Relaxed structures from a DFT study of Sr on Al's site in InAl3P4 (P-43m)

They can include metastable forms and reference structures, such as a clean host or a free molecule. Learned potentials proposed many of the starting structures, and made any amorphous part.

A periodic cell (Al17In6P24Sr, charge +1), relaxed in HSE06:
48
Lattice="-5.5794 -5.5794 5.5794 -5.5794 5.5794 5.5794 -5.5794 0 -11.1589" pbc="T T T"
Al -8.364 -0.046 -8.337
P -9.677 -1.542 -7.02
P -7.115 1.383 -7.001
Al -8.33 -2.905 -5.574
In -5.606 -0.027 -5.622
Al -8.412 2.673 -5.579
In -11.129 5.561 -5.537
P -9.635 -4.181 -4.145
P -7.013 -1.508 -4.133
P -9.737 1.368 -4.075
P -12.604 4.101 -4.106
Sr -11.176 -2.134 -2.778
Al -2.79 -0.053 -2.791
Al -8.219 0.034 -2.801
Al -11.163 2.755 -2.788
Al -5.597 -2.798 -2.745
P -7.046 -4.169 -1.457
P -12.584 1.366 -1.501
P -9.713 4.096 -1.475
P -4.122 -1.482 -1.444
P -6.964 1.485 -1.433
P -9.256 -1.143 -1.026
In -5.566 -0.031 0.013
Al -8.374 2.794 -0.033
Al -8.246 -2.892 0.13
In -11.196 0.026 0.117
P -12.646 -1.533 1.436
P -7.035 4.096 1.443
P -9.703 -4.193 1.452
P -6.985 -1.429 1.538
P -4.114 1.414 1.459
P -9.69 1.502 1.482
Al -11.141 -2.81 2.726
Al -5.561 2.782 2.748
Al -5.608 -2.811 2.849
Al -13.961 -0.04 2.758
Al -8.369 0.022 2.787
P -9.755 -1.436 4.028
P -7.04 -4.193 4.127
P -7.051 1.496 4.105
P -4.143 4.073 4.133
Al -8.494 -2.889 5.446
In -5.533 0.02 5.465
In -11.166 -0.036 5.558
Al -8.365 2.796 5.614
P -7.487 -1.134 6.6
P -9.784 1.492 7.01
Al -8.524 0.044 8.375

A periodic cell (Al17In6P24Sr, charge +1), relaxed in HSE06:
48
Lattice="-5.5794 -5.5794 5.5794 -5.5794 5.5794 5.5794 -5.5794 0 -11.1589" pbc="T T T"
Al -8.38 -0.061 -8.344
P -9.684 -1.55 -7.013
P -7.143 1.357 -6.983
Al -8.321 -2.885 -5.57
In -5.596 -0.031 -5.617
Al -8.422 2.693 -5.583
In -11.139 5.555 -5.543
P -9.607 -4.209 -4.164
P -7.005 -1.503 -4.123
P -9.737 1.385 -4.08
P -12.61 4.096 -4.112
Sr -11.173 -2.236 -2.781
Al -2.791 -0.045 -2.791
Al -8.208 0.064 -2.824
Al -11.163 2.765 -2.789
Al -5.581 -2.793 -2.743
P -7.039 -4.166 -1.467
P -12.586 1.383 -1.497
P -9.707 4.091 -1.47
P -4.115 -1.474 -1.437
P -6.959 1.489 -1.436
P -9.234 -1.101 -1.019
In -5.564 -0.031 0.012
Al -8.372 2.786 -0.022
Al -8.231 -2.894 0.129
In -11.217 0.036 0.121
P -9.701 -4.185 1.444
P -12.638 -1.543 1.431
P -7.043 4.106 1.436
P -6.99 -1.442 1.527
P -4.122 1.414 1.47
P -9.695 1.487 1.483
Al -11.137 -2.809 2.729
Al -5.58 2.787 2.746
Al -5.609 -2.809 2.848
Al -13.943 -0.056 2.765
Al -8.37 0.008 2.788
P -9.749 -1.447 4.046
P -7.041 -4.186 4.136
P -7.046 1.483 4.1
P -4.151 4.077 4.122
Al -8.51 -2.893 5.45
In -5.516 0.033 5.458
In -11.172 -0.033 5.562
Al -8.367 2.787 5.603
P -7.507 -1.095 6.592
P -9.785 1.493 7.015
Al -8.535 0.069 8.398

A periodic cell (Al17In6P24Sr, charge +2, net moment 1 μB), relaxed in HSE06 with forces of up to 0.14 eV/Å left:
48
Lattice="-5.5794 -5.5794 5.5794 -5.5794 5.5794 5.5794 -5.5794 0 -11.1589" pbc="T T T"
P -7.01 -1.427 -9.622
P -7.464 0.967 -6.486
In -5.367 -0.032 -5.555
In -11.188 -5.495 -5.474
Al -8.299 -2.731 -5.454
Al -8.53 2.748 -5.383
P -6.832 -1.48 -4.128
P -9.8 1.394 -3.959
P -9.575 -3.703 -3.645
Al -8.246 -0.076 -2.88
Al -5.596 2.754 -2.874
Sr -12.27 -2.749 -2.754
Al -2.741 -0.02 -2.808
Al -11.184 2.802 -2.683
P -9.519 -1.87 -1.862
P -4.054 -1.473 -1.488
P -6.984 1.398 -1.498
P -9.6 4.121 -1.509
P -15.256 -1.387 -1.368
P -12.639 1.45 -1.384
Al -8.233 -2.865 -0.073
In -11.136 -0.131 -0.117
Al -8.286 2.768 -0.058
In -5.481 0.005 -0.026
P -9.646 1.364 1.302
P -9.595 -4.079 1.443
P -12.626 -1.459 1.412
P -7.021 -1.411 1.379
P -6.987 4.128 1.42
P -4.047 1.492 1.514
Al -8.33 0.012 2.729
Al -5.678 -2.759 2.774
Al -11.041 2.704 2.756
Al -5.562 2.856 2.795
Al -2.915 -0.142 2.88
Al -13.828 0.066 2.851
P -9.747 -1.452 3.97
P -12.422 1.401 4.15
P -7.011 1.507 4.065
P -7.036 -4.111 4.156
P -4.199 -1.594 4.196
Al -8.503 -2.762 5.436
In -5.513 0.083 5.508
In -11.026 -0.048 5.603
Al -8.309 2.823 5.569
P -7.544 -0.919 6.556
P -9.76 1.598 7.026
Al -8.515 0.204 8.397

A periodic cell (Al17In6P24Sr, charge +2, net moment 3 μB), relaxed in DD-RSH-CAM:
48
Lattice="-5.5794 -5.5794 5.5794 -5.5794 5.5794 5.5794 -5.5794 0 -11.1589" pbc="T T T"
P -7.42 1.024 -6.652
In -5.426 -0.088 -5.554
In -11.097 -5.552 -5.539
Al -8.374 -2.852 -5.543
Al -8.518 2.775 -5.469
P -9.666 -4.117 -4.069
P -7.02 -1.478 -4.137
P -9.781 1.41 -4.036
Al -2.759 -0.038 -2.802
Al -8.22 0.089 -2.835
Al -11.205 2.793 -2.758
Sr -11.562 -2.512 -2.53
P -7.009 -4.146 -1.497
P -4.093 -1.469 -1.472
P -12.636 1.437 -1.464
P -6.934 1.494 -1.464
P -9.655 4.079 -1.509
P -9.332 -1.183 -1.18
In -5.53 -0.018 -0.016
Al -8.324 2.783 -0.038
Al -8.217 -2.856 0.066
In -11.2 0.062 0.057
P -9.646 -4.133 1.448
P -12.615 -1.503 1.409
P -9.665 1.487 1.444
P -7.014 4.111 1.427
P -6.989 -1.422 1.477
P -4.086 1.447 1.47
Al -11.128 -2.788 2.719
Al -2.887 -0.161 2.745
Al -13.928 -0.01 2.747
Al -5.646 -2.811 2.808
Al -8.356 0.009 2.763
Al -11.132 2.79 2.801
Al -5.571 2.793 2.754
P -9.728 -1.439 4.03
P -7.031 -4.179 4.13
P -4.16 -1.572 4.143
P -7.04 1.48 4.086
P -4.11 4.098 4.108
Al -8.479 -2.858 5.436
In -11.148 -0.022 5.545
In -5.511 0.037 5.484
Al -8.354 2.793 5.57
P -7.472 -1.074 6.624
P -9.781 1.524 6.992
P -7.011 4.11 7.013
Al -8.526 0.127 8.385

A periodic cell (Al17In6P24Sr, charge +1), relaxed in DD-RSH-CAM:
48
Lattice="-5.5794 -5.5794 5.5794 -5.5794 5.5794 5.5794 -5.5794 0 -11.1589" pbc="T T T"
P -9.697 -1.561 -7.009
P -7.173 1.338 -6.969
Al -8.31 -2.874 -5.577
In -5.596 -0.036 -5.609
Al -8.429 2.702 -5.577
In -11.14 5.548 -5.55
P -9.571 -4.231 -4.182
P -7.011 -1.508 -4.11
P -9.743 1.408 -4.073
P -12.622 4.103 -4.11
Sr -11.172 -2.338 -2.791
Al -2.789 -0.041 -2.792
Al -8.214 0.078 -2.832
Al -11.162 2.787 -2.788
Al -5.58 -2.801 -2.747
P -7.042 -4.164 -1.469
P -12.581 1.405 -1.506
P -9.695 4.099 -1.469
P -4.115 -1.475 -1.448
P -6.956 1.498 -1.443
P -9.252 -1.099 -1.057
In -5.566 -0.028 0.007
Al -8.365 2.788 -0.021
Al -8.244 -2.881 0.109
In -11.215 0.042 0.106
P -9.693 -4.184 1.439
P -12.623 -1.554 1.428
P -7.041 4.102 1.445
P -7.002 -1.445 1.518
P -4.119 1.417 1.472
P -9.684 1.49 1.484
Al -11.122 -2.811 2.728
Al -5.625 -2.81 2.85
Al -13.92 -0.067 2.762
Al -2.823 -0.071 2.819
Al -8.371 0.005 2.79
Al -5.581 2.779 2.751
P -7.049 -4.183 4.142
P -9.74 -1.449 4.059
P -7.06 1.491 4.1
P -4.145 4.07 4.113
Al -8.497 -2.88 5.472
In -5.519 0.042 5.467
In -11.169 -0.027 5.57
Al -8.377 2.793 5.603
P -7.494 -1.086 6.624
P -9.786 1.505 7.026
Al -8.531 0.082 8.408

A periodic cell (Al17In6P24Sr, net moment 1 μB), relaxed in DD-RSH-CAM with forces of up to 0.16 eV/Å left:
48
Lattice="-5.5794 -5.5794 5.5794 -5.5794 5.5794 5.5794 -5.5794 0 -11.1589" pbc="T T T"
P -7.069 -1.461 -9.648
Al -8.433 -0.037 -8.283
P -9.759 -1.509 -6.951
P -7.137 1.365 -6.981
Al -8.21 -2.771 -5.655
In -5.595 0.002 -5.578
Al -8.39 2.724 -5.585
P -9.226 -4.582 -4.517
P -7.015 -1.464 -4.082
P -9.703 1.442 -4.086
Sr -11.045 -2.834 -3.237
Al -5.574 -2.794 -2.758
Al -2.798 -0.011 -2.766
Al -11.123 2.801 -2.802
Al -8.303 0.043 -2.735
P -12.54 1.427 -1.507
P -7.037 -4.127 -1.44
P -9.519 -1.371 -1.359
P -4.136 -1.449 -1.427
P -6.98 1.513 -1.45
P -9.69 4.124 -1.445
Al -8.322 -2.766 0.049
In -11.102 -0.022 -0.003
In -5.609 -0.006 0.022
Al -8.362 2.792 0.008
P -9.666 -4.154 1.443
P -12.547 -1.553 1.39
P -7.039 -1.435 1.528
P -4.133 1.43 1.481
P -9.715 1.491 1.467
P -7.044 4.145 1.455
Al -11.114 -2.818 2.745
Al -5.597 2.794 2.746
Al -13.784 -0.149 2.834
Al -8.392 0.036 2.795
Al -5.645 -2.77 2.859
P -9.751 -1.435 4.066
P -7.067 1.525 4.095
P -4.113 4.078 4.081
P -7.082 -4.119 4.184
In -5.645 5.46 5.518
Al -8.495 -2.764 5.553
In -11.148 0.006 5.592
In -5.617 0.09 5.553
Al -8.394 2.802 5.61
P -7.382 -1.165 6.814
P -9.799 1.544 7.064
Al -8.48 0.106 8.383

A periodic cell (Al17In6P24Sr, charge -1), relaxed in DD-RSH-CAM:
48
Lattice="-5.5794 -5.5794 5.5794 -5.5794 5.5794 5.5794 -5.5794 0 -11.1589" pbc="T T T"
P -7.051 -1.451 -9.685
P -9.746 -1.539 -6.975
P -7.28 1.224 -6.849
Al -8.295 -2.844 -5.597
In -5.588 -0.059 -5.554
Al -8.45 2.734 -5.556
P -9.476 -4.337 -4.293
P -7.03 -1.496 -4.072
P -9.742 1.436 -4.071
Sr -11.173 -2.712 -2.777
Al -2.792 -0.016 -2.791
Al -8.278 0.069 -2.762
Al -11.162 2.792 -2.789
Al -5.583 -2.79 -2.738
P -12.581 1.437 -1.506
P -6.956 1.534 -1.468
P -9.688 4.125 -1.477
P -7.039 -4.146 -1.449
P -4.123 -1.45 -1.437
P -9.403 -1.226 -1.224
In -11.137 0.043 0.035
In -5.6 -0.002 0.004
Al -8.365 2.799 -0.018
Al -8.281 -2.771 0.06
P -9.668 -4.153 1.423
P -12.574 -1.535 1.392
P -7.036 4.133 1.434
P -7.004 -1.437 1.534
P -4.124 1.435 1.451
P -9.701 1.52 1.489
Al -11.11 -2.791 2.718
Al -13.863 -0.078 2.747
Al -5.581 2.792 2.74
Al -2.882 -0.082 2.829
Al -8.37 0.04 2.789
Al -5.631 -2.794 2.86
P -9.733 -1.439 4.044
P -7.041 1.521 4.089
P -4.129 4.084 4.073
P -7.074 -4.153 4.153
Al -8.459 -2.773 5.519
In -5.599 0.043 5.538
In -11.136 -0.002 5.571
Al -8.375 2.799 5.599
In -5.569 5.527 5.553
P -7.335 -1.223 6.796
P -9.782 1.531 7.048
Al -8.459 0.067 8.339

A periodic cell (Al17In6P24Sr, net moment 1 μB), relaxed in DD-RSH-CAM with forces of up to 0.11 eV/Å left:
48
Lattice="-5.5794 -5.5794 5.5794 -5.5794 5.5794 5.5794 -5.5794 0 -11.1589" pbc="T T T"
P -7.241 1.273 -6.929
Al -8.345 -2.863 -5.613
In -5.623 -0.062 -5.599
Al -8.469 2.711 -5.597
P -9.563 -4.275 -4.242
P -7.049 -1.513 -4.104
P -9.769 1.417 -4.099
Al -5.595 -2.791 -2.751
Al -2.8 -0.029 -2.807
Al -8.235 0.115 -2.848
Al -11.18 2.785 -2.805
Sr -11.025 -2.525 -2.574
P -7.052 -4.162 -1.478
P -4.131 -1.465 -1.458
P -12.616 1.422 -1.532
P -6.961 1.524 -1.461
P -9.708 4.106 -1.488
P -9.204 -1.01 -1.002
In -5.576 -0.007 -0.004
Al -8.373 2.809 -0.029
Al -8.236 -2.858 0.108
In -11.241 0.089 0.087
P -9.709 -4.173 1.414
P -12.619 -1.556 1.396
P -4.128 1.433 1.444
P -7.043 4.12 1.43
P -1.484 -1.469 1.454
P -6.999 -1.428 1.52
P -9.695 1.509 1.479
Al -11.115 -2.785 2.72
Al -13.919 -0.073 2.73
Al -5.587 2.779 2.743
Al -5.622 -2.818 2.842
Al -2.869 -0.078 2.8
Al -8.374 0.026 2.797
P -7.084 -4.162 4.124
P -9.73 -1.451 4.05
P -7.048 1.499 4.091
P -4.155 4.092 4.083
P -4.166 -1.534 4.151
Al -8.443 -2.798 5.52
In -5.629 -0.007 5.527
In -11.152 -0.022 5.558
Al -8.384 2.783 5.584
In -5.593 5.547 5.564
P -7.276 -1.322 6.851
P -9.783 1.502 7.022
Al -8.472 0.02 8.306

A periodic cell (Al17In6P24Sr, charge +3), relaxed in DD-RSH-CAM with forces of up to 0.11 eV/Å left:
48
Lattice="-5.5794 -5.5794 5.5794 -5.5794 5.5794 5.5794 -5.5794 0 -11.1589" pbc="T T T"
P -6.99 -1.434 -9.631
P -9.751 -1.593 -6.963
P -7.453 0.954 -6.474
In -5.332 -0.045 -5.539
In -11.162 -5.467 -5.443
Al -8.312 -2.755 -5.438
Al -8.536 2.765 -5.356
P -6.867 -1.471 -4.126
P -9.795 1.372 -3.956
P -9.62 -3.693 -3.63
Al -5.593 2.741 -2.861
Sr -12.408 -2.744 -2.758
Al -8.265 -0.093 -2.842
Al -2.724 -0.013 -2.806
Al -11.173 2.807 -2.681
P -9.574 -1.895 -1.877
P -4.041 -1.469 -1.502
P -6.985 1.394 -1.491
P -9.585 4.115 -1.514
P -15.25 -1.39 -1.36
P -12.627 1.457 -1.381
Al -8.245 -2.859 -0.094
In -11.136 -0.139 -0.114
Al -8.278 2.764 -0.056
In -5.471 -0.001 -0.033
P -9.638 1.364 1.299
P -12.618 -1.462 1.431
P -7.017 -1.419 1.362
P -6.982 4.117 1.433
P -9.583 -4.068 1.452
P -4.028 1.496 1.517
Al -8.326 0.002 2.71
Al -11.028 2.714 2.74
Al -5.673 -2.753 2.759
Al -2.903 -0.16 2.85
Al -13.837 0.08 2.845
Al -5.546 2.853 2.803
P -9.736 -1.444 3.971
P -12.423 1.419 4.13
P -7.029 1.505 4.056
P -7.004 -4.108 4.155
Al -8.5 -2.782 5.41
In -5.512 0.08 5.499
In -11.041 -0.044 5.597
Al -8.301 2.838 5.56
P -7.573 -0.894 6.546
P -9.739 1.601 7.014
Al -8.524 0.229 8.43

A periodic cell (Al17In6P24Sr, charge +1), relaxed in DD-RSH-CAM:
48
Lattice="-5.5794 -5.5794 5.5794 -5.5794 5.5794 5.5794 -5.5794 0 -11.1589" pbc="T T T"
Al -8.364 -0.046 -8.337
P -9.672 -1.546 -7.022
P -7.115 1.39 -7.009
Al -8.33 -2.907 -5.573
In -5.606 -0.025 -5.624
Al -8.413 2.671 -5.58
In -11.128 5.563 -5.534
P -9.636 -4.174 -4.136
P -7.015 -1.51 -4.132
P -9.734 1.37 -4.072
P -12.605 4.099 -4.103
Sr -11.176 -2.124 -2.777
Al -2.79 -0.054 -2.791
Al -8.218 0.033 -2.801
Al -11.163 2.754 -2.789
Al -5.597 -2.798 -2.745
P -7.049 -4.167 -1.459
P -12.587 1.367 -1.503
P -9.712 4.093 -1.478
P -4.119 -1.485 -1.446
P -6.965 1.488 -1.436
P -9.25 -1.144 -1.025
In -5.567 -0.032 0.013
Al -8.375 2.794 -0.034
Al -8.244 -2.894 0.132
In -11.199 0.025 0.118
P -12.651 -1.537 1.439
P -7.038 4.093 1.445
P -9.701 -4.192 1.454
P -6.987 -1.431 1.542
P -4.111 1.416 1.462
P -9.688 1.505 1.483
Al -11.141 -2.81 2.725
Al -5.561 2.781 2.749
Al -13.961 -0.04 2.758
Al -8.369 0.023 2.787
Al -5.608 -2.811 2.851
P -9.752 -1.439 4.024
P -7.042 -4.192 4.126
P -7.054 1.499 4.104
P -4.141 4.071 4.133
Al -8.496 -2.89 5.445
In -5.531 0.02 5.463
In -11.165 -0.037 5.558
Al -8.364 2.796 5.615
P -7.491 -1.135 6.599
P -9.783 1.494 7.013
Al -8.525 0.043 8.375

A periodic cell (Al17In6P24Sr, charge +1), relaxed in DD-RSH-CAM:
48
Lattice="-5.5794 -5.5794 5.5794 -5.5794 5.5794 5.5794 -5.5794 0 -11.1589" pbc="T T T"
Al -8.379 -0.061 -8.345
P -9.678 -1.554 -7.016
P -7.142 1.365 -6.992
Al -8.321 -2.887 -5.569
In -5.596 -0.029 -5.62
Al -8.423 2.691 -5.585
In -11.138 5.557 -5.54
P -9.608 -4.201 -4.155
P -7.006 -1.504 -4.123
P -9.735 1.386 -4.077
P -12.611 4.093 -4.109
Sr -11.174 -2.221 -2.781
Al -2.79 -0.045 -2.791
Al -8.206 0.063 -2.824
Al -11.163 2.763 -2.789
Al -5.581 -2.793 -2.744
P -7.041 -4.164 -1.469
P -12.588 1.384 -1.499
P -9.706 4.088 -1.473
P -4.112 -1.478 -1.439
P -6.96 1.491 -1.439
P -9.229 -1.103 -1.02
In -5.564 -0.032 0.012
Al -8.373 2.785 -0.023
Al -8.23 -2.894 0.129
In -11.218 0.034 0.122
P -9.699 -4.184 1.446
P -12.643 -1.547 1.433
P -7.045 4.103 1.438
P -6.992 -1.445 1.531
P -4.12 1.417 1.472
P -9.692 1.489 1.485
Al -11.138 -2.809 2.727
Al -5.581 2.787 2.747
Al -5.608 -2.81 2.849
Al -13.944 -0.056 2.766
Al -8.37 0.007 2.788
P -9.748 -1.45 4.042
P -7.044 -4.184 4.134
P -7.05 1.485 4.099
P -4.15 4.075 4.122
Al -8.511 -2.894 5.45
In -5.515 0.031 5.457
In -11.171 -0.034 5.562
Al -8.366 2.787 5.604
P -7.512 -1.097 6.592
P -9.784 1.495 7.017
Al -8.536 0.068 8.398

A periodic cell (Al17In6P24Sr, charge +2, net moment 1 μB), relaxed in DD-RSH-CAM with forces of up to 0.11 eV/Å left:
48
Lattice="-5.5794 -5.5794 5.5794 -5.5794 5.5794 5.5794 -5.5794 0 -11.1589" pbc="T T T"
P -7.011 -1.427 -9.622
P -7.472 0.965 -6.482
In -5.364 -0.032 -5.556
In -11.181 -5.49 -5.47
Al -8.301 -2.734 -5.452
Al -8.533 2.75 -5.382
P -6.834 -1.482 -4.128
P -9.798 1.396 -3.953
P -9.579 -3.702 -3.644
Al -8.246 -0.078 -2.878
Al -5.598 2.755 -2.876
Sr -12.272 -2.748 -2.754
Al -2.741 -0.02 -2.808
Al -11.186 2.803 -2.682
P -9.519 -1.873 -1.866
P -4.052 -1.477 -1.491
P -6.986 1.399 -1.499
P -9.597 4.118 -1.513
P -15.254 -1.388 -1.37
P -12.64 1.45 -1.384
Al -8.233 -2.863 -0.075
In -11.132 -0.136 -0.123
Al -8.286 2.768 -0.059
In -5.479 0.006 -0.025
P -9.645 1.365 1.303
P -9.592 -4.075 1.446
P -12.629 -1.458 1.412
P -7.024 -1.411 1.381
P -6.989 4.127 1.421
P -4.043 1.495 1.518
Al -8.331 0.012 2.729
Al -5.681 -2.759 2.775
Al -11.041 2.704 2.756
Al -5.562 2.857 2.795
Al -2.916 -0.144 2.879
Al -13.829 0.067 2.85
P -9.745 -1.455 3.965
P -12.423 1.401 4.149
P -7.012 1.509 4.063
P -7.037 -4.111 4.155
P -4.195 -1.6 4.193
Al -8.503 -2.762 5.435
In -5.51 0.083 5.508
In -11.022 -0.049 5.605
Al -8.307 2.823 5.569
P -7.551 -0.916 6.554
P -9.758 1.604 7.029
Al -8.515 0.205 8.398

A periodic cell (Al17In6P24Sr, atomic moments summing to 0.5 μB), relaxed in r2SCAN with forces of up to 0.16 eV/Å left:
48
Lattice="-5.5794 -5.5794 5.5794 -5.5794 5.5794 5.5794 -5.5794 0 -11.1589" pbc="T T T"
P -7.252 1.258 -6.924
Al -8.354 -2.858 -5.611
In -5.618 -0.053 -5.601
Al -8.456 2.719 -5.595
P -9.563 -4.297 -4.259
P -7.049 -1.498 -4.116
P -9.758 1.414 -4.109
Al -2.796 -0.032 -2.803
Al -8.239 0.111 -2.839
Al -11.176 2.772 -2.805
Al -5.603 -2.777 -2.748
Sr -11.02 -2.514 -2.562
P -7.045 -4.167 -1.472
P -4.136 -1.458 -1.452
P -12.618 1.423 -1.518
P -6.956 1.525 -1.461
P -9.716 4.102 -1.482
P -9.208 -1.021 -1.006
In -5.58 -0.008 -0.002
Al -8.378 2.8 -0.027
Al -8.234 -2.855 0.105
In -11.227 0.081 0.073
P -9.699 -4.172 1.417
P -12.609 -1.537 1.395
P -4.146 1.433 1.445
P -7.044 4.118 1.425
P -6.993 -1.431 1.526
P -9.716 1.512 1.481
Al -11.112 -2.782 2.718
Al -13.924 -0.075 2.738
Al -5.61 -2.823 2.839
Al -2.873 -0.08 2.789
Al -8.376 0.031 2.788
Al -5.591 2.786 2.752
P -9.73 -1.442 4.047
P -7.081 -4.157 4.123
P -7.043 1.489 4.097
P -4.152 4.098 4.09
P -4.17 -1.523 4.152
Al -8.454 -2.804 5.516
In -5.631 -0.01 5.536
In -11.151 -0.027 5.56
Al -8.379 2.787 5.581
In -5.601 5.542 5.558
P -7.29 -1.319 6.836
P -9.775 1.495 7.012
P -7.054 4.106 7.035
Al -8.466 0.02 8.309

A periodic cell (Al17In6P24Sr, atomic moments summing to 0.5 μB), relaxed in r2SCAN with forces of up to 0.11 eV/Å left:
48
Lattice="-5.5794 -5.5794 5.5794 -5.5794 5.5794 5.5794 -5.5794 0 -11.1589" pbc="T T T"
Al -8.398 -0.057 -8.336
P -9.699 -1.534 -6.995
P -7.188 1.322 -6.935
Al -8.304 -2.864 -5.567
In -5.589 -0.024 -5.594
Al -8.413 2.721 -5.56
In -11.13 5.556 -5.564
P -9.576 -4.233 -4.201
P -7.015 -1.474 -4.107
P -9.728 1.416 -4.07
Sr -11.272 -2.361 -2.872
Al -5.586 -2.778 -2.752
Al -8.257 0.046 -2.759
Al -2.788 -0.016 -2.79
Al -11.162 2.782 -2.784
P -7.044 -4.134 -1.458
P -12.581 1.409 -1.491
P -6.961 1.518 -1.454
P -9.698 4.12 -1.48
P -4.129 -1.44 -1.442
P -9.376 -1.233 -1.181
In -5.596 -0.006 0.01
Al -8.364 2.798 -0.019
Al -8.273 -2.807 0.087
In -11.134 0.029 0.062
P -9.686 -4.154 1.437
P -12.602 -1.507 1.415
P -7.032 4.134 1.434
P -6.994 -1.429 1.538
P -4.123 1.43 1.466
P -9.704 1.519 1.481
Al -11.135 -2.792 2.722
Al -5.577 2.805 2.743
Al -13.913 -0.039 2.755
Al -8.37 0.043 2.773
Al -5.615 -2.783 2.851
P -9.745 -1.421 4.03
P -7.043 -4.157 4.145
P -7.04 1.51 4.096
P -4.13 4.084 4.107
Al -8.508 -2.849 5.459
In -5.529 0.064 5.483
In -11.153 0 5.558
Al -8.377 2.811 5.585
P -7.515 -1.06 6.588
P -9.78 1.53 7.023
P -7.042 4.112 7.041
Al -8.513 0.095 8.386
